DFT results

According to DFT (LDA), sodium thiophosphate (Pmn2_1) has a median energy of optical transitions of 6.763 eV. At the hybrid DFT (HSE06) level, Na2AlBS4 (C2) shows a median energy of optical transitions of 7.684 eV. At the PBE0 level, FrAg3S2 (P-3m1) shows a median energy of optical transitions of 6.665 eV. At the DFT (r2SCAN) level, Pb substituting for Ge in Ge3Si3N8 (P-6) (1 in 6) shows a median energy of optical transitions of 9.226 eV. At the M06-HF level, Sc2SbAsO8 (P-1) shows a median energy of optical transitions of 18.93 eV. At the MS0 level, ZrMoWO8 (Cc) shows a median energy of optical transitions of 7.153 eV. According to DFT (r2SCAN), the O_C defect in 2H-silicon carbide (1/18 substitution) has a median energy of optical transitions of 7.009 eV. At the DFT (r2SCAN) level, CdH2F4 (Fddd) shows a median energy of optical transitions of 15.20 eV. According to HSE06+BSE, Sn2O3 (R-3) has a median energy of optical transitions of 5.174 eV. At the hybrid DFT (HSE06) level, OsIn3 (P4_2/mnm) shows a median energy of optical transitions of 3.596 eV. At the DFT (PBEsol) level, AgCu2AsS4 (Pmn2_1) (remark: doubtful: two programs disagree under PBEsol) shows a median energy of optical transitions of 2.671 eV. At the HSE12+SOC level, BaSnS3 (C2/m) shows a median energy of optical transitions of 7.327 eV.